Computed values

1. O vacancy with added 2 F near the interface of SiO2 on Si(001) (model 3), 0.3 Å from interface 1 on the Si side: DFT-HSE06 (remark: one site in one model; shallow levels aren't counted; includes a wider rearrangement of the stack) charge state stable for all Fermi levels in the Si band gap 0.00 e